DFT results

Task: estimate the LAK + Landauer transport result for the fcc Cu Σ3(111)[1-10] symmetric tilt GB (coherent twin) with F solute (substitutional solute on the Cu site, 3.01 atoms nm⁻²) (remark: the same calculation in r2SCAN missed its lab check on pure metals' clean boundaries; the solute hardly binds there; the solute's site lies off the boundary plane; may not be converged).
Answer: solute-induced increase in specific grain boundary resistance 0.332 fΩ m², specific resistance 0.357 fΩ m², R̄ 28.5 % and ballistic Landauer conductance per unit area 0.7971 ×10¹⁵ S/m²

Q: What does HSE06+D3(BJ)//r2SCAN+rVV10 give for a single Ru adatom on chlorinated monoclinic HfO2(-111), with 2.3 terminal Cl and 6.9 bridging Cl per nm² (with any surface reaction taken into account) (remark: the same calculation in r2SCAN+rVV10 missed its lab check; may include a change of the surface itself; it reacts with the surface, and a lower structure may well be missing)?
A: The energy required to remove the adatom from the surface to vacuum as a free atom is 3.31 eV.

Task: estimate the HSE06 on r2SCAN geometries result for a Zn atom (bonded to 4 O at 1.88 to 2.17 Å) in amorphous indium zinc oxide with an atomic In:Zn ratio of 1:3 (pristine structure from quench run 1) (remark: such values missed their lab check; a learned potential made the glass; the sign means little, as η is near 1).
Answer: ⁶⁷Zn C_Q -36.6 MHz

Q: What does HSE06 on r2SCAN geometries give for an O atom (bonded to 1 In and 2 Zn; 3.13 Å from the defect) at an O vacancy (charge +2; the missing O was bonded to 3 In and 1 Ga; nearest metals In at 2.2 Å, Ga at 2.2 Å, In at 2.4 Å, In at 2.9 Å and Zn at 3.5 Å) in glassy InGaZnO4 (remark: such values missed their lab check; a learned potential made the glass)?
A: The ¹⁷O quadrupolar coupling constant C_Q is -3.38 MHz.

Q: What does PBEsol + non-self-consistent spin-orbit coupling on rescaled r2SCAN geometries give for a free-standing 1.75 nm thick (100) film of W in Im-3m (11 atomic layers, 300 K, current along [001]) (remark: not checked against measurements)?
A: The ballistic conductance per unit width for a Fermi level shift of -0.2 eV is 14.2 G₀/nm, the ballistic conductance per unit width for a Fermi level shift of -0.1 eV is 13.2 G₀/nm, the ballistic conductance per unit width for a Fermi level shift of +0.1 eV is 13.0 G₀/nm and the ballistic conductance per unit width for a Fermi level shift of +0.2 eV is 14.4 G₀/nm.

Task: estimate the scalar-relativistic r2SCAN result for an isolated neutral Kr–Ba atom pair (putative electronic ground state).
Answer: highest occupied orbital eigenvalue εH at 2.4 Å -2.83 eV, highest occupied orbital eigenvalue εH at 2.6 Å -2.85 eV, highest occupied orbital eigenvalue εH at 2.8 Å -2.87 eV, highest occupied orbital eigenvalue εH at 3 Å -2.91 eV, highest occupied orbital eigenvalue εH at 3.25 Å -2.96 eV and highest occupied orbital eigenvalue εH at 3.5 Å -3.02 eV

Task: estimate the ωB97M-V/SMD//B3LYP-D4 result for the wet chemical oxidation of the Si-Si bond of SiH2(OH)-SiH(SiH3)2 (Si cluster model) with aqueous H2O2 (stepwise oxidative pathway, 1 M etchant, 3 added explicit waters) (remark: this method missed its lab check).
Answer: relative Gibbs energy of the pre-reactive complex (25 °C, separated reactants as zero) 25.9 kJ/mol, free energy of intermediate 1 (adduct) at 25 °C with respect to the separated reactants 70.7 kJ/mol, ΔG(TS2, 2 H transfers) vs. separated reactants at 25 °C 73.8 kJ/mol, G_rel of intermediate 2 (adduct, 25 °C, reference: reactants at infinite separation) 38.0 kJ/mol, Gibbs energy of the third transition state relative to the separated reactants (Si-O forms, Si-Si breaks, O-O breaks and H transfer, 25 °C) 90.9 kJ/mol and Gibbs free energy of the product complex relative to the separated reactants at 25 °C -494.7 kJ/mol

Task: estimate the PBEsol + defect scattering theory result for off-center substitutional Cl at the Rh site in RhSi in P213, cubic (remark: not checked against measurements; only the initial slope, as a whole at.% may add far less).
Answer: residual resistivity per atomic percent in the dilute limit 601 μΩ cm per at.%

Task: estimate the r2SCAN+rVV10//rev-vdW-DF2 result for the (103) surface of Al3Ti in I4/mmm (outer planes as cut: Al/Al/Ti/Al at depths of 0.0/0.6/1.1/1.7 Å, axes: 3.8 × 3.8 × 8.6 Å) (remark: not checked against measurements).
Answer: γ_surf (at mid-range chemical potentials) 2.05 J m-2

Task: estimate the r2SCAN + harmonic transition-state theory result for oxygen vacancy near the interface of silicon (001) with Si4O5N2 (0.3 Å into the amorphous Si4O5N2 from interface 1, total charge 0, reaction: Si-Si + NH3 → Si-NH2 + H-Si) (remark: one path at one site in one model; an end point may not be fully relaxed; more than one step, with one saddle converged; only H's modes are counted; no tunnelling; not checked against measurements).
Answer: forward kinetic isotope effect, kH/kD, at 125 °C 5.4, forward kinetic isotope effect, kH/kD, at 400 °C 2.8, reverse-rate isotope ratio, H over D, at T = 125 °C 2.1 and reverse-rate isotope ratio, H over D, at T = 400 °C 1.7

Task: estimate the HSE06 on r2SCAN geometries result for an O atom (bonded to 2 In and 1 Ga; to 3 In and 1 Ga without the defect; 2.82 Å from the defect) at an O vacancy holding one H (charge +1; as H on metal; the missing O was bonded to 1 In and 2 Ga; nearest metals Ga at 1.8 Å, Ga at 2.2 Å, In at 2.3 Å, In at 3.2 Å and Ga at 3.2 Å) in amorphous indium gallium oxide with an atomic In:Ga ratio of 3:1 (remark: such values missed their lab check; a learned potential made the glass).
Answer: ¹⁷O quadrupolar coupling constant C_Q -3.40 MHz

Q: What does ωB97M-V/SMD//B3LYP-D4 give for the aqueous cleavage of the Si-N bond of SiF3-NHSiH3 (a cluster model of silicon nitride) by HF with H3PO4 (3 further explicit waters, etchant at 1 mol/L, its parts already together, associative path) (remark: this method missed its lab check; no saddle was found, so a constrained structure stands in for it)?
A: The electronic energy ΔE of transition state 4 (Si–N bond rupture) referenced to the free reactants is -68.3 kJ/mol.